Formula; System; Functional; Remark; Isotropic HFCC of gold-197 [MHz]; Dipolar part T of the ¹⁹⁷Au hyperfine coupling (A∥ = a_iso + 2T) [MHz]
silicon (Si); Au_Si–Fe_i complex, charge 0, spin 3/2, about Cs symmetry, nucleus: Au with 4 Si at 2.33 to 2.47 Å and 1 Fe at 2.56 Å, part of the defect, 2.56 Å from the atom with the most spin; r2SCAN on HSE06 geometries; transition-metal guests' couplings missed their lab check; 10.3; 2.24